Relaxed structures from a DFT study of the reaction Si-H* + InEt3 → Si-InEt2* + C2H6 (ligand exchange on a hydrogen-ended surface) on Si(100)-(2×1), with one H on each dimer atom

They can include metastable forms, forms that only their symmetry keeps from distorting, and reference structures, such as a clean host or a free molecule. Many lattices were held, and may come from another functional. Learned potentials proposed many of the starting structures, and made any amorphous part.

A slab (6 C, 39 H, 1 In and 56 Si atoms), relaxed in r2SCAN+rVV10 with the first 32 atoms held:
102
Lattice="10.8715 0 0 0 10.8715 0 0 0 27.5" pbc="T T F"
H 0.806 0.806 6.006
H 6.239 0.804 6
H 1.912 1.912 6.006
H 7.35 1.914 6
H 3.524 3.524 6.006
H 8.957 3.522 6
H 4.63 4.63 6.006
H 10.068 4.632 6
H 0.804 6.239 6
H 6.242 6.242 6.006
H 7.348 7.348 6.006
H 1.914 7.35 6
H 3.522 8.957 6
H 8.959 8.959 6.006
H 4.632 10.068 6
H 10.066 10.066 6.006
Si 0 0 6.928
Si 5.436 0 6.928
Si 2.718 2.718 6.928
Si 8.154 2.718 6.928
Si 0 5.436 6.928
Si 5.436 5.436 6.928
Si 2.718 8.154 6.928
Si 8.154 8.154 6.928
Si 4.077 1.359 8.287
Si 9.513 1.359 8.287
Si 1.359 4.077 8.287
Si 6.795 4.077 8.287
Si 4.077 6.795 8.287
Si 9.513 6.795 8.287
Si 1.359 9.513 8.287
Si 6.795 9.513 8.287
Si 8.129 0.023 9.642
Si 5.458 2.695 9.643
Si 10.849 2.742 9.641
Si 8.177 5.413 9.64
Si 2.694 5.458 9.643
Si 0.023 8.13 9.644
Si 5.414 8.177 9.642
Si 2.745 10.848 9.639
Si 1.366 1.362 10.908
Si 4.077 4.077 10.917
Si 6.797 6.795 10.914
Si 9.509 9.511 10.914
Si 6.792 1.358 11.082
Si 9.513 4.08 11.079
Si 1.36 6.794 11.084
Si 4.079 9.514 11.08
Si 0.006 0.002 12.213
Si 2.719 2.716 12.233
Si 5.437 5.438 12.228
Si 8.152 8.153 12.234
Si 5.43 0.003 12.487
Si 8.149 2.725 12.475
Si 10.87 5.436 12.484
Si 2.722 8.155 12.48
Si 9.601 1.298 13.695
Si 3.996 1.435 13.733
Si 1.435 4 13.722
Si 6.716 4.156 13.72
Si 4.157 6.721 13.721
Si 9.432 6.867 13.726
Si 6.857 9.429 13.727
Si 1.283 9.593 13.707
Si 2.201 0.503 14.94
Si 0.507 2.21 14.94
Si 4.926 3.233 14.938
Si 3.224 4.933 14.936
Si 10.376 8.656 14.93
Si 8.683 10.362 14.877
Si 7.648 5.935 14.95
Si 5.944 7.636 14.955
H 2.55 0.105 16.332
H 0.124 2.581 16.333
H 5.305 2.878 16.334
H 2.847 5.306 16.332
H 8.023 5.545 16.34
H 5.566 8.006 16.349
H 10.748 8.3 16.329
H 8.351 10.812 16.273
H 5.26 0.378 16.551
H 8.381 2.376 16.807
H 8.234 8.063 17.4
C 5.213 0.015 17.588
H 4.64 9.954 17.557
C 8.204 2.587 17.87
H 7.168 2.93 17.95
H 3.538 1.33 18.121
H 8.845 3.439 18.132
In 7.279 10.472 18.2
C 8.127 8.464 18.418
C 4.532 1.043 18.489
H 5.117 1.965 18.576
H 9.529 1.084 18.712
H 10.199 9.104 18.668
C 8.471 1.367 18.75
H 7.397 7.813 18.912
C 9.469 8.443 19.145
H 9.914 7.44 19.173
H 4.394 0.658 19.504
H 8.257 1.604 19.799
H 9.37 8.781 20.182

A slab (6 C, 39 H, 1 In and 56 Si atoms), relaxed in r2SCAN+rVV10 with the first 32 atoms held:
102
Lattice="10.8715 0 0 0 10.8715 0 0 0 27.5" pbc="T T F"
H 0.806 0.806 6.006
H 6.239 0.804 6
H 1.912 1.912 6.006
H 7.35 1.914 6
H 3.524 3.524 6.006
H 8.957 3.522 6
H 4.63 4.63 6.006
H 10.068 4.632 6
H 0.804 6.239 6
H 6.242 6.242 6.006
H 7.348 7.348 6.006
H 1.914 7.35 6
H 3.522 8.957 6
H 8.959 8.959 6.006
H 4.632 10.068 6
H 10.066 10.066 6.006
Si 0 0 6.928
Si 5.436 0 6.928
Si 2.718 2.718 6.928
Si 8.154 2.718 6.928
Si 0 5.436 6.928
Si 5.436 5.436 6.928
Si 2.718 8.154 6.928
Si 8.154 8.154 6.928
Si 4.077 1.359 8.287
Si 9.513 1.359 8.287
Si 1.359 4.077 8.287
Si 6.795 4.077 8.287
Si 4.077 6.795 8.287
Si 9.513 6.795 8.287
Si 1.359 9.513 8.287
Si 6.795 9.513 8.287
Si 8.13 0.026 9.642
Si 5.46 2.697 9.643
Si 10.849 2.739 9.643
Si 8.179 5.404 9.639
Si 2.696 5.459 9.642
Si 0.024 8.134 9.641
Si 5.412 8.177 9.64
Si 2.739 10.85 9.644
Si 1.355 1.358 10.922
Si 4.078 4.077 10.917
Si 6.795 6.787 10.902
Si 9.515 9.519 10.912
Si 6.797 1.365 11.084
Si 9.511 4.068 11.086
Si 1.359 6.796 11.078
Si 4.08 9.518 11.08
Si 10.857 0.011 12.244
Si 2.721 2.716 12.23
Si 5.437 5.441 12.229
Si 8.156 8.145 12.202
Si 5.443 0.003 12.481
Si 8.154 2.713 12.5
Si -0.001 5.434 12.474
Si 2.715 8.164 12.474
Si 4.005 1.437 13.727
Si 1.435 4.004 13.713
Si 6.717 4.161 13.727
Si 4.149 6.732 13.713
Si 9.439 6.876 13.7
Si 6.912 9.448 13.687
Si 1.278 9.592 13.715
Si 9.572 1.271 13.762
Si 2.21 0.505 14.936
Si 0.517 2.212 14.935
Si 4.915 3.247 14.933
Si 3.216 4.946 14.929
Si 7.648 5.964 14.922
Si 5.956 7.668 14.898
Si 10.354 8.667 14.919
Si 8.645 10.362 15.012
H 2.569 0.131 16.337
H 0.196 2.593 16.343
H 5.27 2.904 16.341
H 2.843 5.316 16.327
H 8.011 5.633 16.331
H 5.615 8.049 16.31
H 10.759 8.241 16.293
H 5.174 0.562 16.628
H 7.589 2.532 16.88
H 9.048 3.503 17.052
In 7.506 10.234 17.358
C 5.468 0.118 17.585
C 8.281 2.962 17.611
H 4.862 10.083 17.704
H 9.468 1.163 17.904
H 7.721 3.695 18.198
H 8.661 7.95 18.184
H 10.566 9.659 18.322
C 8.903 1.895 18.496
H 5.774 2.014 18.623
C 5.21 1.083 18.736
C 8.56 8.895 18.732
H 4.15 1.359 18.798
H 8.147 1.371 19.097
H 9.616 2.319 19.209
C 9.929 9.403 19.175
H 7.915 8.693 19.594
H 5.487 0.648 19.702
H 10.47 8.65 19.761
H 9.848 10.298 19.798

A slab (6 C, 39 H, 1 In and 56 Si atoms), relaxed in r2SCAN+rVV10 with the first 32 atoms held:
102
Lattice="10.8715 0 0 0 10.8715 0 0 0 27.5" pbc="T T F"
H 0.806 0.806 6.005
H 6.239 0.804 6
H 1.912 1.912 6.005
H 7.35 1.914 6
H 3.524 3.524 6.005
H 8.957 3.522 6
H 4.63 4.63 6.005
H 10.068 4.632 6
H 0.804 6.239 6
H 6.242 6.242 6.005
H 7.348 7.348 6.005
H 1.914 7.35 6
H 3.522 8.957 6
H 8.959 8.959 6.005
H 4.632 10.068 6
H 10.066 10.066 6.005
Si 0 0 6.928
Si 5.436 0 6.928
Si 2.718 2.718 6.928
Si 8.154 2.718 6.928
Si 0 5.436 6.928
Si 5.436 5.436 6.928
Si 2.718 8.154 6.928
Si 8.154 8.154 6.928
Si 4.077 1.359 8.287
Si 9.513 1.359 8.287
Si 1.359 4.077 8.287
Si 6.795 4.077 8.287
Si 4.077 6.795 8.287
Si 9.513 6.795 8.287
Si 1.359 9.513 8.287
Si 6.795 9.513 8.287
Si 8.13 0.024 9.642
Si 5.459 2.695 9.641
Si 10.848 2.74 9.642
Si 8.177 5.412 9.641
Si 2.695 5.46 9.642
Si 0.023 8.131 9.642
Si 5.412 8.177 9.641
Si 2.741 10.848 9.642
Si 1.359 1.359 10.914
Si 4.078 4.078 10.912
Si 6.793 6.792 10.911
Si 9.511 9.513 10.914
Si 6.795 1.359 11.082
Si 9.511 4.075 11.08
Si 1.36 6.797 11.081
Si 4.076 9.512 11.082
Si 2.721 2.719 12.223
Si 5.438 5.433 12.229
Si 8.151 8.151 12.224
Si 0.001 10.869 12.23
Si 5.433 0.003 12.481
Si 8.149 2.72 12.484
Si 0 5.435 12.476
Si 2.72 8.154 12.484
Si 9.595 1.292 13.719
Si 3.998 1.438 13.719
Si 1.437 4.002 13.711
Si 6.716 4.153 13.728
Si 4.156 6.716 13.72
Si 9.431 6.863 13.712
Si 6.86 9.427 13.716
Si 1.286 9.592 13.725
Si 2.21 0.516 14.94
Si 0.511 2.22 14.936
Si 4.923 3.226 14.941
Si 3.222 4.929 14.936
Si 7.648 5.94 14.944
Si 5.943 7.639 14.945
Si 10.374 8.64 14.932
Si 8.678 10.344 14.893
H 2.591 0.147 16.329
H 0.128 2.617 16.32
H 5.292 2.851 16.335
H 2.838 5.305 16.328
H 8.029 5.574 16.338
H 5.565 8.012 16.338
H 10.723 8.263 16.333
H 8.283 10.699 16.303
H 5.44 10.751 16.567
H 8.382 2.814 16.714
H 0.187 10.629 17.238
C 5.141 10.748 17.624
H 4.28 10.072 17.704
H 4.779 0.885 17.848
C 8.135 2.784 17.785
H 7.122 3.191 17.872
C 0.333 0.06 18.283
H 0.576 1.126 18.267
H 9.166 4.664 18.256
H 6.591 9.303 18.343
In 8.111 0.672 18.396
H 10.146 3.224 18.522
C 6.287 10.337 18.541
C 9.128 3.62 18.592
H 1.227 10.4 18.636
C 9.971 10.64 19.131
H 9.799 9.56 19.204
H 5.964 10.357 19.589
H 8.869 3.638 19.655
H 10.126 0.121 20.158

A slab (6 C, 39 H, 1 In and 56 Si atoms), relaxed in r2SCAN+rVV10 with the first 32 atoms held:
102
Lattice="10.8715 0 0 0 10.8715 0 0 0 27.5" pbc="T T F"
H 0.806 0.806 6.005
H 6.239 0.804 6
H 1.912 1.912 6.005
H 7.35 1.914 6
H 3.524 3.524 6.005
H 8.957 3.522 6
H 4.63 4.63 6.005
H 10.068 4.632 6
H 0.804 6.239 6
H 6.242 6.242 6.005
H 7.348 7.348 6.005
H 1.914 7.35 6
H 3.522 8.957 6
H 8.959 8.959 6.005
H 4.632 10.068 6
H 10.066 10.066 6.005
Si 0 0 6.928
Si 5.436 0 6.928
Si 2.718 2.718 6.928
Si 8.154 2.718 6.928
Si 0 5.436 6.928
Si 5.436 5.436 6.928
Si 2.718 8.154 6.928
Si 8.154 8.154 6.928
Si 4.077 1.359 8.287
Si 9.513 1.359 8.287
Si 1.359 4.077 8.287
Si 6.795 4.077 8.287
Si 4.077 6.795 8.287
Si 9.513 6.795 8.287
Si 1.359 9.513 8.287
Si 6.795 9.513 8.287
Si 8.129 0.024 9.642
Si 5.458 2.695 9.642
Si 10.849 2.74 9.642
Si 8.178 5.412 9.64
Si 2.696 5.458 9.643
Si 0.024 8.129 9.642
Si 5.412 8.178 9.641
Si 2.741 10.848 9.641
Si 1.362 1.36 10.914
Si 4.077 4.075 10.918
Si 6.793 6.792 10.91
Si 9.512 9.513 10.911
Si 6.792 1.359 11.082
Si 9.512 4.076 11.079
Si 1.361 6.794 11.082
Si 4.076 9.513 11.081
Si 0.002 0 12.224
Si 2.72 2.714 12.236
Si 5.438 5.435 12.23
Si 8.153 8.151 12.22
Si 5.429 0.004 12.483
Si 8.149 2.722 12.48
Si 0.002 5.431 12.479
Si 2.72 8.154 12.483
Si 9.596 1.295 13.711
Si 3.997 1.433 13.736
Si 1.435 3.998 13.724
Si 6.717 4.154 13.726
Si 4.156 6.717 13.721
Si 9.433 6.865 13.71
Si 6.859 9.427 13.709
Si 1.284 9.592 13.719
Si 0.506 2.211 14.948
Si 4.928 3.228 14.944
Si 3.225 4.93 14.941
Si 7.652 5.941 14.94
Si 5.948 7.639 14.941
Si 10.373 8.645 14.929
Si 8.677 10.348 14.878
Si 2.202 0.504 14.951
H 2.558 0.119 16.346
H 0.12 2.586 16.339
H 5.307 2.863 16.338
H 2.851 5.309 16.335
H 8.042 5.578 16.333
H 5.577 8.02 16.333
H 10.725 8.284 16.333
H 8.317 10.709 16.292
H 5.259 10.671 16.587
H 7.911 2.99 16.748
C 5.261 0.085 17.649
H 4.615 0.967 17.717
C 8.025 2.736 17.811
H 10.4 10.526 17.784
H 9.099 2.767 18.023
In 7.321 0.677 18.113
H 3.729 9.483 18.188
H 6.199 3.743 18.469
H 7.631 4.766 18.547
H 5.38 8.945 18.498
C 4.722 9.82 18.513
C 7.273 3.738 18.686
H 8.473 9.131 18.72
C 10.155 10.504 18.853
C 8.692 10.139 19.092
H 10.394 0.625 19.249
H 10.849 9.792 19.319
H 4.629 10.125 19.561
H 7.381 3.509 19.752
H 8.469 10.122 20.165

A slab (6 C, 39 H, 1 In and 56 Si atoms), relaxed in r2SCAN+rVV10 with the first 32 atoms held:
102
Lattice="10.8715 0 0 0 10.8715 0 0 0 27.5" pbc="T T F"
H 0.806 0.806 6.005
H 6.239 0.804 6
H 1.912 1.912 6.005
H 7.35 1.914 6
H 3.524 3.524 6.005
H 8.957 3.522 6
H 4.63 4.63 6.005
H 10.068 4.632 6
H 0.804 6.239 6
H 6.242 6.242 6.005
H 7.348 7.348 6.005
H 1.914 7.35 6
H 3.522 8.957 6
H 8.959 8.959 6.005
H 4.632 10.068 6
H 10.066 10.066 6.005
Si 0 0 6.928
Si 5.436 0 6.928
Si 2.718 2.718 6.928
Si 8.154 2.718 6.928
Si 0 5.436 6.928
Si 5.436 5.436 6.928
Si 2.718 8.154 6.928
Si 8.154 8.154 6.928
Si 4.077 1.359 8.287
Si 9.513 1.359 8.287
Si 1.359 4.077 8.287
Si 6.795 4.077 8.287
Si 4.077 6.795 8.287
Si 9.513 6.795 8.287
Si 1.359 9.513 8.287
Si 6.795 9.513 8.287
Si 8.131 0.024 9.642
Si 5.459 2.695 9.642
Si 10.847 2.741 9.642
Si 8.178 5.411 9.639
Si 2.695 5.46 9.643
Si 0.024 8.13 9.642
Si 5.411 8.177 9.642
Si 2.741 10.848 9.64
Si 1.36 1.359 10.912
Si 4.078 4.078 10.914
Si 6.792 6.789 10.91
Si 9.514 9.513 10.915
Si 6.796 1.361 11.081
Si 9.512 4.079 11.082
Si 1.358 6.796 11.084
Si 4.071 9.511 11.08
Si 2.716 2.721 12.224
Si 5.438 5.432 12.232
Si 8.153 8.147 12.219
Si 0.007 10.87 12.23
Si 5.429 0.004 12.473
Si 8.15 2.725 12.484
Si 10.87 5.436 12.485
Si 2.716 8.154 12.488
Si 9.602 1.297 13.712
Si 3.998 1.44 13.713
Si 1.435 3.999 13.721
Si 6.717 4.154 13.735
Si 4.155 6.715 13.72
Si 9.429 6.871 13.721
Si 6.854 9.424 13.697
Si 1.283 9.592 13.734
Si 2.221 0.511 14.947
Si 4.923 3.221 14.945
Si 3.224 4.928 14.94
Si 5.94 7.646 14.943
Si 10.358 8.657 14.944
Si 8.658 10.359 14.872
Si 0.514 2.212 14.952
Si 7.646 5.946 14.952
H 8.197 10.782 16.24
H 2.628 0.136 16.332
H 0.127 2.6 16.338
H 5.281 2.832 16.339
H 2.845 5.308 16.333
H 8.032 5.578 16.344
H 5.552 8.04 16.328
H 10.703 8.288 16.347
H 8.088 2.467 16.703
H 0.255 10.809 17.187
H 7.942 8.107 17.584
C 7.944 2.668 17.773
H 7.279 3.538 17.843
H 6.412 1.161 18.107
H 8.919 2.976 18.167
C 0.014 10.843 18.258
In 8.713 10.57 18.408
C 7.391 1.45 18.508
H 0.277 0.983 18.587
C 7.916 8.536 18.596
H 5.798 9.075 18.602
H 0.58 8.776 18.679
H 1.905 9.922 18.881
C 0.823 9.791 19.013
H 6.109 7.438 19.179
H 8.615 7.935 19.187
C 6.504 8.462 19.173
H 7.227 1.685 19.567
H 0.627 9.824 20.089
H 6.471 8.825 20.205

A slab (6 C, 39 H, 1 In and 56 Si atoms), relaxed in r2SCAN+rVV10 with the first 32 atoms held:
102
Lattice="10.8715 0 0 0 10.8715 0 0 0 27.5" pbc="T T F"
H 0.806 0.806 6.006
H 6.239 0.804 6
H 1.912 1.912 6.006
H 7.35 1.914 6
H 3.524 3.524 6.006
H 8.957 3.522 6
H 4.63 4.63 6.006
H 10.068 4.632 6
H 0.804 6.239 6
H 6.242 6.242 6.006
H 7.348 7.348 6.006
H 1.914 7.35 6
H 3.522 8.957 6
H 8.959 8.959 6.006
H 4.632 10.068 6
H 10.066 10.066 6.006
Si 0 0 6.928
Si 5.436 0 6.928
Si 2.718 2.718 6.928
Si 8.154 2.718 6.928
Si 0 5.436 6.928
Si 5.436 5.436 6.928
Si 2.718 8.154 6.928
Si 8.154 8.154 6.928
Si 4.077 1.359 8.287
Si 9.513 1.359 8.287
Si 1.359 4.077 8.287
Si 6.795 4.077 8.287
Si 4.077 6.795 8.287
Si 9.513 6.795 8.287
Si 1.359 9.513 8.287
Si 6.795 9.513 8.287
Si 8.131 0.025 9.643
Si 5.459 2.696 9.643
Si 10.848 2.74 9.643
Si 8.178 5.411 9.64
Si 2.696 5.459 9.644
Si 0.024 8.13 9.643
Si 5.412 8.177 9.642
Si 2.741 10.848 9.641
Si 1.36 1.359 10.915
Si 4.078 4.076 10.918
Si 6.792 6.789 10.91
Si 9.514 9.514 10.914
Si 6.795 1.361 11.083
Si 9.511 4.075 11.081
Si 1.36 6.795 11.083
Si 4.075 9.513 11.081
Si 2.718 2.716 12.231
Si 5.439 5.433 12.234
Si 8.153 8.148 12.217
Si 0.004 10.87 12.232
Si 5.429 0.005 12.478
Si 8.15 2.723 12.487
Si 0 5.432 12.479
Si 2.719 8.154 12.485
Si 9.598 1.295 13.719
Si 3.998 1.437 13.727
Si 1.434 3.998 13.722
Si 6.718 4.155 13.736
Si 4.155 6.718 13.724
Si 9.433 6.867 13.711
Si 6.856 9.424 13.701
Si 1.288 9.592 13.73
Si 0.514 2.21 14.95
Si 4.923 3.227 14.946
Si 3.222 4.93 14.941
Si 7.651 5.948 14.945
Si 5.944 7.644 14.945
Si 10.37 8.647 14.934
Si 8.668 10.345 14.875
Si 2.217 0.507 14.956
H 2.601 0.133 16.348
H 0.129 2.592 16.338
H 5.282 2.85 16.342
H 2.842 5.308 16.334
H 8.046 5.593 16.337
H 5.572 8.03 16.337
H 10.714 8.282 16.338
H 8.232 10.691 16.272
H 7.823 2.886 16.608
H 5.785 10.723 16.808
H 0.133 10.795 17.433
C 8.186 2.915 17.646
H 9.128 3.474 17.623
C 5.587 10.823 17.883
H 5.249 0.98 18.044
H 4.736 10.166 18.107
In 8.582 0.831 18.23
H 6.91 4.613 18.206
C 10.652 0.134 18.452
H 0.702 2.107 18.635
H 6.231 3.042 18.62
C 7.168 3.603 18.553
H 7.096 9.436 18.605
C 6.816 10.488 18.726
H 10.656 10.043 18.975
H 1.754 0.788 19.145
C 0.712 1.133 19.135
H 7.547 3.709 19.575
H 6.597 10.625 19.791
H 0.424 1.308 20.177

A slab (4 C, 33 H, 1 In and 56 Si atoms), relaxed in r2SCAN+rVV10 with the first 32 atoms held:
94
Lattice="10.8715 0 0 0 10.8715 0 0 0 27.5" pbc="T T F"
H 0.806 0.806 6.005
H 6.239 0.804 6
H 1.912 1.912 6.005
H 7.35 1.914 6
H 3.524 3.524 6.005
H 8.957 3.522 6
H 4.63 4.63 6.005
H 10.068 4.632 6
H 0.804 6.239 6
H 6.242 6.242 6.005
H 7.348 7.348 6.005
H 1.914 7.35 6
H 3.522 8.957 6
H 8.959 8.959 6.005
H 4.632 10.068 6
H 10.066 10.066 6.005
Si 0 0 6.928
Si 5.436 0 6.928
Si 2.718 2.718 6.928
Si 8.154 2.718 6.928
Si 0 5.436 6.928
Si 5.436 5.436 6.928
Si 2.718 8.154 6.928
Si 8.154 8.154 6.928
Si 4.077 1.359 8.287
Si 9.513 1.359 8.287
Si 1.359 4.077 8.287
Si 6.795 4.077 8.287
Si 4.077 6.795 8.287
Si 9.513 6.795 8.287
Si 1.359 9.513 8.287
Si 6.795 9.513 8.287
Si 8.13 0.023 9.64
Si 5.459 2.694 9.64
Si 10.85 2.743 9.644
Si 8.179 5.41 9.64
Si 2.694 5.46 9.643
Si 0.023 8.13 9.64
Si 5.411 8.177 9.644
Si 2.743 10.847 9.64
Si 1.363 1.357 10.911
Si 4.077 4.076 10.913
Si 6.796 6.791 10.909
Si 9.513 9.512 10.91
Si 6.793 1.36 11.079
Si 9.516 4.082 11.085
Si 1.357 6.797 11.083
Si 4.07 9.508 11.086
Si 0 0.001 12.22
Si 2.719 2.718 12.227
Si 5.435 5.436 12.225
Si 8.152 8.153 12.218
Si 8.16 2.714 12.475
Si 0 5.448 12.492
Si 2.704 8.154 12.494
Si 5.437 10.865 12.476
Si 9.58 1.263 13.706
Si 3.998 1.424 13.716
Si 1.437 4 13.722
Si 6.728 4.155 13.71
Si 4.154 6.715 13.721
Si 9.43 6.893 13.73
Si 6.889 9.443 13.705
Si 1.258 9.594 13.732
Si 2.199 0.512 14.935
Si 0.495 2.208 14.923
Si 4.938 3.218 14.915
Si 3.232 4.923 14.943
Si 7.641 5.95 14.933
Si 5.945 7.656 14.923
Si 10.317 8.705 14.966
Si 8.602 10.42 15.001
H 2.563 0.144 16.336
H 0.136 2.581 16.323
H 5.345 2.821 16.303
H 2.866 5.29 16.343
H 8.01 5.579 16.331
H 5.573 8.014 16.324
H 10.721 8.3 16.346
H 8.538 3.183 16.815
H 4.972 10.49 16.788
In 7.416 0.738 17.014
C 8.298 2.609 17.718
C 5.528 10.751 17.697
H 4.423 1.708 18.145
H 9.264 2.349 18.167
H 6.474 3.69 18.238
H 5.776 9.796 18.174
C 4.693 0.76 18.619
C 7.439 3.423 18.679
H 3.755 0.267 18.903
H 7.932 4.361 18.962
H 5.224 1.004 19.544
H 7.229 2.877 19.602

A slab (4 C, 33 H, 1 In and 56 Si atoms), relaxed in r2SCAN+rVV10 with the first 32 atoms held:
94
Lattice="10.8715 0 0 0 10.8715 0 0 0 27.5" pbc="T T F"
H 0.806 0.806 6.005
H 6.239 0.804 6
H 1.912 1.912 6.005
H 7.35 1.914 6
H 3.524 3.524 6.005
H 8.957 3.522 6
H 4.63 4.63 6.005
H 10.068 4.632 6
H 0.804 6.239 6
H 6.242 6.242 6.005
H 7.348 7.348 6.005
H 1.914 7.35 6
H 3.522 8.957 6
H 8.959 8.959 6.005
H 4.632 10.068 6
H 10.066 10.066 6.005
Si 0 0 6.928
Si 5.436 0 6.928
Si 2.718 2.718 6.928
Si 8.154 2.718 6.928
Si 0 5.436 6.928
Si 5.436 5.436 6.928
Si 2.718 8.154 6.928
Si 8.154 8.154 6.928
Si 4.077 1.359 8.287
Si 9.513 1.359 8.287
Si 1.359 4.077 8.287
Si 6.795 4.077 8.287
Si 4.077 6.795 8.287
Si 9.513 6.795 8.287
Si 1.359 9.513 8.287
Si 6.795 9.513 8.287
Si 8.128 0.024 9.64
Si 5.458 2.694 9.64
Si 10.849 2.742 9.643
Si 8.178 5.412 9.641
Si 2.694 5.459 9.643
Si 0.022 8.131 9.64
Si 5.412 8.176 9.644
Si 2.745 10.846 9.64
Si 1.364 1.358 10.908
Si 4.078 4.076 10.914
Si 6.796 6.792 10.914
Si 9.51 9.512 10.909
Si 6.792 1.36 11.08
Si 9.513 4.079 11.083
Si 1.357 6.797 11.08
Si 4.075 9.509 11.086
Si 0 0.002 12.213
Si 2.718 2.718 12.227
Si 5.437 5.433 12.229
Si 8.15 8.156 12.225
Si 8.155 2.715 12.478
Si 10.87 5.445 12.485
Si 2.71 8.153 12.487
Si 5.438 10.867 12.483
Si 9.581 1.265 13.699
Si 3.996 1.427 13.72
Si 1.436 4.004 13.718
Si 6.723 4.151 13.722
Si 4.153 6.715 13.721
Si 9.43 6.885 13.725
Si 6.886 9.445 13.721
Si 1.263 9.593 13.717
Si 2.189 0.513 14.927
Si 0.491 2.212 14.913
Si 4.931 3.216 14.931
Si 3.228 4.925 14.943
Si 7.642 5.949 14.937
Si 5.944 7.652 14.929
Si 10.335 8.69 14.949
Si 8.634 10.407 14.99
H 2.528 0.143 16.332
H 0.131 2.581 16.314
H 5.319 2.818 16.321
H 2.856 5.302 16.339
H 8.013 5.588 16.337
H 5.57 8.004 16.331
H 10.741 8.292 16.331
H 8.339 3.157 16.752
H 4.822 10.311 16.841
In 7.767 0.542 17.229
C 8.314 2.604 17.698
C 4.915 10.574 17.901
H 4.633 0.757 17.991
H 9.35 2.575 18.054
H 6.37 3.348 18.357
H 6.563 9.241 18.386
H 4.155 9.99 18.435
C 6.323 10.307 18.434
C 7.401 3.279 18.716
H 7.729 4.302 18.937
H 6.412 10.62 19.478
H 7.376 2.735 19.665

A slab (4 C, 33 H, 1 In and 56 Si atoms), relaxed in r2SCAN+rVV10 with the first 32 atoms held:
94
Lattice="10.8715 0 0 0 10.8715 0 0 0 27.5" pbc="T T F"
H 0.806 0.806 6.005
H 6.239 0.804 6
H 1.912 1.912 6.005
H 7.35 1.914 6
H 3.524 3.524 6.005
H 8.957 3.522 6
H 4.63 4.63 6.005
H 10.068 4.632 6
H 0.804 6.239 6
H 6.242 6.242 6.005
H 7.348 7.348 6.005
H 1.914 7.35 6
H 3.522 8.957 6
H 8.959 8.959 6.005
H 4.632 10.068 6
H 10.066 10.066 6.005
Si 0 0 6.928
Si 5.436 0 6.928
Si 2.718 2.718 6.928
Si 8.154 2.718 6.928
Si 0 5.436 6.928
Si 5.436 5.436 6.928
Si 2.718 8.154 6.928
Si 8.154 8.154 6.928
Si 4.077 1.359 8.287
Si 9.513 1.359 8.287
Si 1.359 4.077 8.287
Si 6.795 4.077 8.287
Si 4.077 6.795 8.287
Si 9.513 6.795 8.287
Si 1.359 9.513 8.287
Si 6.795 9.513 8.287
Si 8.128 0.024 9.64
Si 5.458 2.694 9.64
Si 10.849 2.742 9.643
Si 8.177 5.412 9.641
Si 2.694 5.459 9.643
Si 0.022 8.131 9.64
Si 5.412 8.176 9.644
Si 2.745 10.847 9.64
Si 1.364 1.358 10.909
Si 4.078 4.076 10.914
Si 6.795 6.793 10.914
Si 9.51 9.512 10.909
Si 6.791 1.36 11.08
Si 9.513 4.08 11.083
Si 1.357 6.798 11.081
Si 4.074 9.509 11.086
Si 10.87 0.003 12.214
Si 2.719 2.717 12.227
Si 5.436 5.435 12.229
Si 8.15 8.157 12.225
Si 8.154 2.716 12.477
Si 10.87 5.446 12.485
Si 2.709 8.154 12.489
Si 5.437 10.867 12.483
Si 9.579 1.266 13.698
Si 3.995 1.427 13.721
Si 1.436 4.004 13.716
Si 6.723 4.152 13.72
Si 4.152 6.716 13.722
Si 9.43 6.886 13.726
Si 6.885 9.445 13.72
Si 1.261 9.593 13.72
Si 2.186 0.515 14.927
Si 0.488 2.214 14.912
Si 4.932 3.217 14.929
Si 3.228 4.923 14.943
Si 7.642 5.949 14.936
Si 5.944 7.651 14.928
Si 10.331 8.692 14.951
Si 8.628 10.411 14.992
H 2.52 0.146 16.333
H 0.126 2.586 16.312
H 5.324 2.822 16.321
H 2.857 5.295 16.34
H 8.014 5.588 16.337
H 5.571 8.004 16.331
H 10.738 8.294 16.333
H 8.306 3.167 16.752
H 4.807 10.281 16.807
In 7.738 0.551 17.222
C 8.292 2.611 17.697
H 4.6 0.77 17.902
C 4.88 10.583 17.857
H 9.332 2.579 18.04
H 6.356 3.35 18.386
H 6.518 9.267 18.413
H 4.107 10.024 18.398
C 6.277 10.333 18.426
C 7.393 3.283 18.729
H 7.723 4.306 18.946
H 6.343 10.676 19.463
H 7.383 2.738 19.678
